According to r2SCAN+rVV10, a B atom (bonded to 3 F, and to O of the surface) of intact adsorbed BF3 on dried amorphous SiO2 surface with strained, exposed Si and a free OH density of 1.4 nm⁻² (at a coverage of 0.69/nm²) (remark: one small patch, and a learned potential made the glass; the surface is metastable, as it has a lower form; at best metastable, as a reacted form is lower) has a smallest bonded B–F distance of 1.37 Å, a largest bond length d(B–F) of 1.38 Å, a B(adsorbate)-O(surface) bond distance of 1.58 Å and a vertical offset Δz from the highest non-H atom of the pre-adsorption surface of -0.1 Å.